DFT results

| Crystal | Space group | Case | Method | Remark | Formation energy [eV/atom] |
|---|---|---|---|---|---|
| BAs | P63/mmc | - | r2SCAN+rVV10 | - | 0.31 |
| MoTaSe$_4$ | - | two-dimensional structure | r²SCAN | - | -0.80 |
| Hf4Se3S5 | Cm | - | BLYP | doubtful: it includes the strain energy of another functional's geometry | -1.57 |
| AlCoRu | I4mm | - | GGA-PBEsol | - | -0.26 |
| Zn$_3$Sn$_2$MgS$_3$Se$_3$ | P31m | - | PBE+D3(BJ) | - | -0.64 |
| Pb$_3$SnSe$_4$ | Pm$\bar{3}$m | - | TPSS | - | -0.55 |
| tetragonal barium metaplumbate | - | - | LDA | doubtful: it includes the strain energy of another functional's geometry | -2.00 |
| V$_3$Nb$_3$As$_2$ | R32 | - | GGA-PBE | doubtful: it includes the strain energy of another functional's geometry | -0.35 |
| LaScO3 | C2/m | - | MACE-MPA-0+D3(BJ) (machine-learned potential) | - | -3.65 |
| SnGe$_3$Si$_8$ | Cm | - | LDA | doubtful: it includes the strain energy of another functional's geometry | 0.07 |
| ordered SnS$_{1.25}$Se$_{0.75}$ | Pm | two-dimensional structure, 1 monolayer | PBE+D3(BJ)+SOC | doubtful: it includes the strain energy of another functional's geometry | -0.39 |
| PbSn$_3$S$_4$ | Pm$\bar{3}$m | - | GGA-PBE | - | -0.42 |
| SnCo$_2$Sc$_2$Si | Fmm2 | - | LDA | doubtful: it includes the strain energy of another functional's geometry | -0.38 |
| NiLaBN | P4/nmm | - | GGA-PBEsol | - | -1.02 |
| Mn2SiGe | P21 | - | PET-OMat-S (machine-learned potential) | - | -0.28 |
| Hf$_2$LaKO$_6$ | Imm2 | - | GGA-PBE | - | -3.21 |